According to PW91, the (0001) surface of hcp Pd in P63/mmc (11.4 Å film) has a surface energy of 1.4 J m⁻². In experiments on Pd (fcc, Fm-3m), the mean surface energy is 2.1 J/m². According to DFT-r2SCAN, a (110)-oriented surface of AlCoMnSi in F-43m (7.9 Å film) (remark: doubtful: it includes the strain energy of another functional's geometry) has a surface energy of 2.3 J m⁻². According to PET-MAD-S 1.6 (machine-learned potential), NbSi12Ta2Ti2V in C2 has an E_f of -0.5 eV/atom. At the DFT-PBEsol level, Ag4Mg3Sc in Im-3m (remark: doubtful: it includes the strain energy of another functional's geometry) shows an E_f of -0.2 eV/atom. At the DFT-r2SCAN level, a (001)-oriented surface of C49 Si2Ti in Cmcm (3.6 Å film) shows a work function Φ of 4.4 eV. Measurements on Si2Ti (Fddd) find a work function of 3.95 eV. At the DFT-PBE level, a two-dimensional crystal of Hf2O6Sn shows an electron affinity χ of 4.7 eV. At the DFT-PBEsol level, a neutral Ga vacancy in In2GaP3 in P3m1 (24-atom cell) shows an average outward relaxation of the first-neighbor shell around the defect of -0.164 Å and a maximum host-atom displacement of 0.497 Å. At the PET-MAD-S 1.6 (machine-learned potential) level, β-Ge3N4 shows an E_f of -0.2 eV/atom. Measurements on Ge3N4 (phase not stated) find a formation enthalpy of -15.7 kcal/mol (298 K). According to PW91, a (110)-oriented surface of O4RuTi in I41md (9.3 Å film) has a work function Φ of 6.5 eV. According to DFT-PBEsol, HfSi4Ti in Amm2 has an E_f of -0.7 eV/atom. At the DFT-PBEsol level, a (100)-oriented surface of Pb2Se2SnTe in Imm2 (6.5 Å film) shows a surface energy of 0.5 J m⁻². According to DFT-PBE, Al5AsInP5 in R3 has an E_f of -0.5 eV/atom.